First-principles data

formula; symmetry; system; functional; remark; result
Ti₃SnN; Cmcm; W_{Ti} (15-fold site), 1/18 substitution; GGA-PBEsol; -; "lattice constant a 3.087 Å; lattice constant b 11.34 Å; lattice constant c 8.337 Å; mean distance from the doped site to its 2 nearest neighbours 2.132 Å; change in volume per atom -0.167 %"
Cd₂ZnS₂Te; P3m1; (112̄0) slab, 4.1 Å slab; HSE06 hybrid DFT; -; theoretical smallest direct gap 3.145 eV
CoAg₂Cu; R3m; (112̄0) slab, 4.1 Å slab; r2SCAN meta-GGA; -; "density of states within about 0.2 eV of the Fermi level 0.449 states/eV per atom; spin polarisation near the Fermi level -27.81 %; largest spin moment on one atom 2.137 μB"
Sc₃Ir₂Cu; P4/mmm; neutral v_{Sc} (8-fold site), 24-atom supercell, referenced to the pure elements; GGA-PBEsol; -; defect formation energy 4.19 eV
Nb₄WMo₅; P4/mmm; neutral v_{Mo} (site 1 of 3), 40-atom simulation cell; r2SCAN meta-GGA; -; "mean outward shift of the defect site's first shell of neighbours -0.018 Å; largest shift of a host atom 0.023 Å"
Y₆In₂C; Fm3̄m; (111) slab, 11.2 Å slab; optB88-vdW; doubtful: it includes the strain energy of another functional's geometry; surface energy 1.09 J/m²
SrCaS₂O₈; P3̄m1; F_{O} (1-fold site), 1/24 substitution; AM05; doubtful: it includes the strain energy of another functional's geometry; substitution energy 1.21 eV
V2CrB6; P6/mmm; (10-10) surface, 4.4 Å film; PBEsol+DMFT; -; "largest lasting moment of a d shell in the paramagnet 0.238 μB; largest instantaneous moment of a d shell 1.894 μB; mass enhancement of the quasiparticles 1.218"
MoMn2Al; Fm-3m; (110) surface, 6.2 Å film; PET-OMat-S (machine-learned potential); -; surface energy 2.31 J/m²
Sr3SSe2; Immm; (010) surface, 6.1 Å film; WC; -; electron affinity 1.63 eV
Cr16CoNi; C2/m; -; BEEF-vdW; -; theoretical band gap 0.00 eV
Au2Sn; I4/mmm; (101) surface, 13.6 Å film; WC; -; density of states within about 0.2 eV of the Fermi level 0.342 states/eV per atom